Hf4ZnGaN2 (P-6m2) by TPSS -> N(E) within ~0.2 eV of E_F 0.307 states/eV per atom
Sc3RhGa2 (P4/mmm) by HSE06 -> N(E) within ~0.2 eV of E_F 0.316 states/eV per atom
TlSiP (R3m) by r2SCAN -> ΔE_f 0.16 eV per atom
Te2Se (P63mc), +1% uniaxial strain along [1-100] by DSH -> theoretical band-gap energy 0.69 eV
BaZnO2 (P3_121), -2% uniaxial strain along [1-100] by rigid-ion Morse (force field) -> energy difference ΔE with respect to the unstrained lattice 1.560 meV atom⁻¹, σ_uniaxial (tensile > 0) -1.451 GPa
ordered Ge0.375Si0.625 (R3m) by MACE-MPA-0 (machine-learned potential) (remark: without LO-TO splitting) -> highest phonon wavenumber at q = 0 (without LO–TO splitting) 396 cm^-1
Nd3BaN (Pm-3m) by r2SCAN -> magnetic moment 2.46 μB per atom
MoN2 (P6422) by r2SCAN -> volume 20.5 A^3/atom
ordered CdSi0.5Ge0.5P0.5As1.5 (P1) by HSE06 -> volume 23.9 A^3/atom
BaAu2InSn (I-4m2) by optB86b-vdW -> volume 26.2 A^3/atom
RaP2O6 (P-31m), on the lattice of RaAs2O6 by r2SCAN -> softest optical mode frequency at q = 0 (negative if unstable) 78.66 cm^-1, mean electronic dielectric constant ε_∞ 3.193, isotropically averaged refractive index n(λ → ∞) 1.787, signed birefringence (n_ε − n_ω) -0.086
BaInAs (P3m1) by PET-MAD-S 1.6 (machine-learned potential) -> bulk modulus 38 GPa
RuRh3 (I4/mmm) by r2SCAN -> room-temperature resistivity 7.9 micro-ohm cm
AuGaSe2 (P4_2/m) by MACE-MPA-0+D3(BJ) (machine-learned potential) -> ΔE_f -0.31 eV per atom
ordered Sr0.5Ca0.5In2O4 (F-43m), on the lattice of SrCaSc4O8 by PBEsol (remark: without LO-TO splitting) -> highest phonon wavenumber at q = 0 (without LO–TO splitting) 660 cm^-1
Hf4AuGa (I422) by r2SCAN -> ρ 13.52 g cm⁻³, average distance from each atom to its closest neighbor 2.803 angstrom, a-axis lattice constant 6.732 angstrom, unit-cell edge length c 5.315 angstrom, mean Au-site bond distance (CN = 10) 2.832 angstrom
NaPbCl3 (Pm) by PBEsol -> volume 33.5 A^3/atom
BaAuIn3 (I4mm), +2% biaxial strain in the (110) plane, other dimensions held by PET-MAD-S 1.6 (machine-learned potential) -> energy difference ΔE with respect to the unstrained lattice 8.000 meV atom⁻¹, mean in-plane normal stress in the tension-positive convention 2.178 GPa
HfNb2N (P4/nmm), +3% biaxial strain in the (001) plane, other dimensions held by PET-MAD-S 1.6 (machine-learned potential) (remark: without LO-TO splitting) -> highest phonon wavenumber at q = 0 (without LO–TO splitting) 534 cm^-1
SbAsN6 (R3), +1.5% uniaxial strain along [11-20] by r2SCAN+D4 -> energy difference ΔE with respect to the unstrained lattice 0.722 meV atom⁻¹, σ_uniaxial (tensile > 0) 1.327 GPa
Ba2HFI2 (P-4m2) by PBEsol -> theoretical band-gap energy 3.42 eV
ordered Hf0.5Ti0.5GeTe (P4mm) by PBEsol -> ρ 8.784 g cm⁻³, average distance from each atom to its closest neighbor 2.785 angstrom, a-axis lattice constant 3.785 angstrom, unit-cell edge length c 8.271 angstrom, mean Hf-site bond distance (CN = 9) 2.902 angstrom
VMoSi2Ge2 (Cm) by HSE06 -> ΔE_f -0.30 eV per atom
Zr2GaC (R3m) by PBEsol (remark: without LO-TO splitting) -> highest phonon wavenumber at q = 0 (without LO–TO splitting) 587 cm^-1